First-principles data

- phosphosilicate glass with one P to eight Si (modelled as Si32P4O74), reaction Si-O + HBr → Si-Br + H-O of one molecule with one Si-O bond, at one 1.63 Å bond picked for a low transition state, with the attacked Si bonded to 4 O, and the leaving O to 2 Si at an angle of 127° to the bond: r²SCAN+rVV10 (remark: this method missed its lab check on reaction energies; the glass is a bond-switching model) Gibbs free energy of reaction at 25 °C with each gas at 1 bar 0.84 eV, Gibbs free energy of reaction at 400 °C with each gas at 1 bar 1.39 eV, Gibbs free energy of reaction at 900 °C with each gas at 1 bar 2.10 eV